Computed values

| Crystal | Symmetry | Case | Theory | Remark | Result |
|---|---|---|---|---|---|
| monoclinic SrHOI | C2/m, #12 | - | DFT (PBEsol) | - | unit cell dimension a 11.99 Å; b 4.343 Å; lattice parameter c 7.501 Å |
| monoclinic In<sub>3</sub>GaTeS<sub>3</sub> | Pm, #6 | - | MACE-MPA-0+D3(BJ) (machine-learned potential) | doubtful: it relaxed to a cell whose proportions differ from the given one's by over 8% | formation energy from the elements -0.48 eV/atom |
| monoclinic Cs<sub>2</sub>AuCuSe<sub>2</sub> | C2/m, #12 | - | SG4 | - | effective mass of electrons 0.41 m₀ |
| rhombohedral Mn<sub>3</sub>Fe<sub>2</sub>Co<sub>2</sub> | R3m, #160 | - | MEAM (force field) | - | VRH shear modulus G 54.14 GPa; E<sub>VRH</sub> 146.7 GPa; C<sub>11</sub> 256.4 GPa; C<sub>12</sub> 128.6 GPa; C<sub>13</sub> 118.0 GPa; C<sub>33</sub> 274.0 GPa |
| orthorhombic Ti<sub>2</sub>WMoSe<sub>8</sub> | Imm2, #44 | As<sub>Se</sub> center (site 3 of 4), 1/16 substitution | DFT (r2SCAN) | doubtful: it includes the strain energy of another functional's geometry | ΔE<sub>sub</sub> 1.96 eV |
| ZnHgS2 | Pmc21 | - | DFT (r2SCAN) | - | theoretical E<sub>g</sub> 0.97 eV |
| cubic TiAl<sub>3</sub> | - | (111) facet, 4.6-Å-thick slab | DFT (r2SCAN) | doubtful: the average over energy may be far from the value at the Fermi level itself, and can even change the other way | mean density of states in a window of roughly ±0.2 eV centred on E<sub>F</sub> 0.625 states/eV per atom |
| SrPtIn | P213 | (001) surface, 14.0 Å film | r2SCAN+SOC | doubtful: it includes the strain energy of another functional's geometry | surface energy σ 0.81 J m⁻² |